Computed values

An O atom (bonded to 1 In, 1 Ga and 1 Zn; 3.00 Å from the defect) at interstitial H (charge +1; as a hydroxyl; nearest metals Zn at 2.6 Å, In at 2.7 Å, In at 2.8 Å, Ga at 3.2 Å and Ga at 3.2 Å) in a-InGaZnO4 at a low density of 5.53 g/cm³ was studied in LAK on r²SCAN geometries (remark: such values missed their lab check; a learned potential made the glass; includes a lasting rearrangement of the glass), where its ¹⁷O quadrupole coupling constant (C_Q) equals 4.84 MHz.